hexagonal MgS (magnesium sulfide) (space group No. 186), +2% biaxial strain in the (0001) plane
functional: DFT (PBE)
calculated minimum direct energy gap: 3.216 eV

hexagonal AuK5PSb (space group No. 186), on the lattice of K5AuPAs
functional: DFT (LDA)
calculated minimum direct energy gap: 0.925 eV

trigonal MgS2Se2Zn3 (space group No. 156), -1.5% uniaxial strain along [0001]
functional: hybrid DFT (HSE06)
calculated minimum direct energy gap: 2.645 eV

BaCu2S2 (space group I4/mmm)
functional: RPBE
calculated minimum direct energy gap: 0.721 eV
lab value: BaCu2S2 (α, Pnma): band gap 2.3 eV